DFT results

Q: What does HSE06 on r²SCAN+rVV10 geometries give for a free-standing (001) film of 2 cation layers cut from polar orthorhombic (Pca21) HfO2 (polar axis c, with 1 × (OH⁻ added on the positive face and H⁺ added on the negative face) per 26 Å² cell) (remark: not checked against measurements; rough, as the bare film leaves this phase)?
A: The ΔE_rxn per pair of charges added to the faces (clean-slab reference, H2O consumed, exothermic if negative) is -0.347 eV.

Q: What does r²SCAN on r²SCAN+rVV10 geometries give for a free-standing (101) slab of polar orthorhombic (Pca21) ZrO2 with 12 cation layers (polar c axis, OH⁻ groups added to the positive face and H⁺ ions to the negative face, 1 of each per 37 Å² surface cell) (remark: not checked against measurements; rough, as the bare film leaves this phase)?
A: The ΔE_rxn per pair of charges added to the faces (clean-slab reference, H2O consumed, exothermic if negative) is -2.982 eV.

Q: What does r²SCAN on r²SCAN+rVV10 geometries give for a free-standing (001) film of 6 cation layers cut from polar orthorhombic (Pca21) Hf0.5Zr0.5O2 (polar axis c, Hf and Zr in alternate planes, with 1 × (O added as a peroxide) on each face per 26 Å² cell, faces named by its polarization as cut) (remark: not checked against measurements; the film left that phase as it relaxed, and what it became depends on the search; rough, as the bare film leaves this phase)?
A: The energy to add oxygen from O2 to the adsorbate-free film as peroxide, per added atom (negative if downhill) is -0.060 eV.